DFT results

WC gives tetragonal ordered PbZr0.5Ti0.5O3 in I4mm, #107 (remark: doubtful: it includes the strain energy of another functional's geometry) a ΔE_mix vs. P4mm PbTiO3 and P4mm PbZrO3 of 2.881 meV atom⁻¹. PET-MAD-S 1.6+D3(BJ) (machine-learned potential) predicts that monoclinic BiSbTe3 in P2/m, #10 has a Hill-averaged shear modulus G_H of 15.69 GPa, a Hill Young's modulus E_H of 39.70 GPa and a Poisson's ratio (Voigt–Reuss–Hill average) of 0.265. Experiment gives Nb2O5 (phase not stated) an electron affinity of 4.25 eV (from conduction band minimum versus vacuum). HSE06@PBE predicts that a sheet of Nb2O5 in P21/m (2 layers) has a conduction band minimum below the vacuum level of 5.6 eV. DFT (PBEsol) predicts that the (0001) facet of hcp Sc in P63/mmc, #194 (10.2-Å-thick slab) has an average nearest-neighbor distance of 3.110 Å, a z_max − z_min of the slab's atomic positions of 7.504 Å and a shortest interatomic contact of 3.110 Å. PET-OMat-S (machine-learned potential) predicts that an ultrathin sheet of ordered Cd0.5Mg0.25Zn0.25Cl2 has an enthalpy of mixing from the two-dimensional end members CdZnCl4 and CdMgCl4 of the same structure type of 0.567 meV atom⁻¹. DFT-LDA gives Sb_{Se} in rhombohedral PbCdSeTe in R3m, #160 (substituted fraction x = 1/7) (remark: doubtful: it includes the strain energy of another functional's geometry) an energy of substitution of 1.3 eV. r²SCAN+rVV10 predicts that an ultrathin sheet of rhombohedral SnPS3 in R-3, #148 (2 ML) has a calculated lowest direct band-gap energy E_dir of 2.051 eV. B3LYP predicts that neutral V_{Sn} (site 2 of 2) in orthorhombic PbSn3O8 in Cmmm, #65 (24 atoms per supercell) has a calculated largest eigenvalue gap in the neighborhood of the Fermi level of 0.618 eV, a calculated HOMO-LUMO energy gap ΔE_HL of 0.000 eV, a net spin magnetization integrated over the cell of 4 μB and a largest atomic spin magnetic moment of 0.563 μB. DFT-LDA predicts that the (10-10) facet of rhombohedral IrPt in R-3m, #166 (4.0-Å-thick slab) has a mean density of states in a window of roughly ±0.2 eV centred on E_F of 1.803 states/eV per atom. DFT (PBE) predicts that Cl substituting for Se (next to 2 Hf and 1 Ti) in a sheet of HfTiSe4 (4.17% Cl) (remark: doubtful) has a mean density of states in a window of roughly ±0.4 eV centred on E_F of 0.221 states/eV per atom. DFT (PBE) predicts that rhombohedral ordered W0.5Mo0.5B2 in R3m, #160 (remark: doubtful: it includes the strain energy of another functional's geometry) has a formation enthalpy of -0.4 eV/atom. DFT (PBE) gives Si_{Ga} (site 2 of 3) in monoclinic ordered Ga1.5Al0.5O3 in Cm, #8 (substituted fraction x = 1/9) an energy of substitution of -0.7 eV. DFT-LDA predicts that a sheet of As2Se3 has an orientationally averaged effective hole mass (harmonic average) of 0.395 m0. revPBE predicts that the (10-10) facet of hexagonal NbCrGe in P-62m, #189 (5.8-Å-thick slab) (remark: doubtful) has an electron work function of 3.9 eV. As measured, SnS2 (P-3m1) has an electron affinity of 4.2 eV. HSE03 gives a sheet of 2H-SnS2 in P-3m1 (1 layer) a conduction band minimum below the vacuum level of 5.0 eV. As measured, undoped LiNbO3 (R3c) has a band gap of 4.0 eV (approximate value). HSE06@PBE predicts that Ta_{Nb} in ferroelectric LiNbO3 in R3c, #161 (substituted fraction x = 1/8) has a calculated largest eigenvalue gap in the neighborhood of the Fermi level of 5.471 eV and a calculated HOMO-LUMO energy gap ΔE_HL of 5.471 eV.